With hybrid DFT (HSE06), we obtain for LiH2PO3S [#8] a cell volume per atom of 12 A^3/atom.
Calculations on Pb2SrF6 [#71] with N12 yield a direction-averaged optical dielectric constant of 2.793 and a directionally averaged long-wavelength refractive index of 1.671.
Calculations on AuBrCl [#11] with rVV10 yield a cell volume per atom of 27 A^3/atom.
With evGW0@r2SCAN, we obtain for W2InRbO8 [#164] a calculated band gap of 7.1 eV.
Calculations on InGa2N2As [P3m1] with r2SCAN+D4 yield a near-Fermi-level density of states (DOS, window half-width ≈ 0.2 eV) of 0.079 states/eV per atom.
With DFT-PBEsol, we obtain for BaAgPSe3 [P21/m] a cell volume per atom of 24 A^3/atom.
Calculations on VIrPd [P63/mmc] with SevenNet-0 (machine-learned potential) (remark: without LO-TO splitting) yield a maximum zone-center phonon frequency (no LO-TO splitting) of 210 1/cm.
With DFT-PBEsol, we obtain for YBa [#187] a calculated band gap of 0.0 eV.
Calculations on ZnRh2Zr [#225] (in the TiRh2Zn lattice) with DFT-PBEsol yield a room-temperature resistivity of 11 μΩ cm.
Calculations on W5V3 [#229] with PET-MAD-S 1.6 (machine-learned potential) yield a B_0 of 214 GPa.
Calculations on Al6Rh4NbTa [#139] with DFT (r2SCAN) yield a calculated band gap of 0.0 eV.
With hybrid DFT (HSE06), we obtain for Mg2CdZn2Se5 [I-4m2] a calculated band gap of 2.5 eV.